| formula | symmetry | case | method | remark | result |
|---|---|---|---|---|---|
| In-Ga-Zn oxide (amorphous, 2:3:1 metal atomic ratio) | - | Ga atom (with a share of the trapped electrons; neighbours O at 1.87, 1.87 and 1.89 Å; nearest metal Ga at 2.64 Å; 1.59 Å from the defect) at an O vacancy (charge 0; the missing O was bonded to 1 In and 2 Ga; nearest metals Ga at 1.6 Å, Ga at 1.6 Å, In at 2.3 Å, Ga at 3.5 Å and Ga at 3.8 Å) | HSE06 on r²SCAN geometries | such values missed their lab check; a learned potential made the glass | ⁷¹Ga quadrupole coupling C_Q (eQV_zz/h) -6.9 MHz; ηQ 0.44 |
| In-Zn-O in the amorphous phase (In:Zn at. ratio 1:1) | - | O atom (bonded to 4 In; to 3 In and 1 Zn without the defect; 2.44 Å from the defect) at an O vacancy with one H 2.3 Å away (charge -1; as H on metal; the missing O was bonded to 1 In and 3 Zn; the metals nearest to the vacant site are In at 1.5 Å, Zn at 1.7 Å, Zn at 1.9 Å, Zn at 2.4 Å and Zn at 3.4 Å) | HSE06 on r²SCAN geometries | such values missed their lab check; a learned potential made the glass; it may ionize in a larger cell; metals trap two of the electrons, and in HSE06 such forms are almost never as stable as charge +1 | ¹⁷O NMR quadrupolar coupling parameter C_Q 3.27 MHz |
| Ca impurity in the bcc-Mo Σ3(110) twist GB | - | one impurity atom per 0.84 nm² | GGA-PBEsol | only its sign in r2SCAN was checked against measurements | Rice-Wang embrittlement energy per solute atom, signed negative for embrittlers and positive for cohesion enhancers, solute not redistributed after cleavage -3.19 eV |
| 3C-silicon carbide | - | Mn hopping between interstitial positions, path: the lowest for long-range travel, charge +1 | r²SCAN | a change of spin could lower the barrier; not checked against measurements | lowest principal value of the elastic dipole difference, saddle point minus orientation-averaged ground state (positive = expansive) -3.2 eV; ΔP2 (ΔP1 ≤ ΔP2 ≤ ΔP3), principal values of the saddle-point elastic dipole minus the orientation-averaged ground-state dipole, positive = expansive 8.5 eV; maximum eigenvalue of the elastic dipole difference P_saddle − ⟨Pgs⟩, with ⟨ ⟩ the average over orientations (positive = expansive) 27.3 eV |
| silicon (100) surface in the 2×1 reconstruction with one chlorine atom at each end of every dimer | - | etch step (*Si)2(*SiCl)SiCl + HCl(g) → (*Si)2SiCl2 + *SiHCl (HCl breaking the Si-Si dimer bond; doped with As; As in place of a subsurface Si, two bonds from the site), A_cell = 1.18 nm² | rev-vdW-DF2//r²SCAN+rVV10 | not checked against measurements; a state is metallic, and so sensitive to the k-mesh | E_ads = E(surface + reactant) − E(surface) − E(reactant) -0.15 eV |
| MgSe2Zn | No. 115 | point defect Sr_Mg, alloy with an ordered atomic arrangement | DD-RSH-CAM | - | shortest Sr–Se bond length, q = +2 2.87 Å; displacement of Sr from the lattice site in charge state +2 1.76 Å; shortest Sr–Se bond length, q = 0 2.87 Å; displacement of Sr from the lattice site in charge state 0 0.02 Å |
| bare C54-phase TiSi2(001) | - | F atom (in F4Ta; bonded to Ta; one of 2 alike) of reacted TaF5 (split into F4Ta (on Si and Ti) and F (on Ti)), adsorbate coverage of 0.64 per nm² | PBEsol ΔSCF on r²SCAN+rVV10 geometries | not checked against measurements; the thin slab distorts; the surface is metastable, as it has a lower form; other products may be lower | ΔEB(F 1s) + Φ(adsorbate-free surface), relative to the average over 5 F bonded to Ta in gaseous TaF5 -4.60 eV |
| amorphous In-Ga-Zn oxide (In:Ga:Zn = 5:1:6) | - | O atom (bonded to 1 In and 3 Zn; 2.86 Å from the defect) at an O vacancy (charge 0; the missing O was bonded to 2 In and 2 Zn; nearest metals In at 1.7 Å, Zn at 1.7 Å, In at 2.4 Å, Zn at 2.7 Å and Zn at 3.1 Å) | r²SCAN | such values missed their lab check; a learned potential made the glass; the sign means little, as η is near 1 | ¹⁷O NMR quadrupolar coupling parameter C_Q 2.94 MHz; ηQ 0.94 |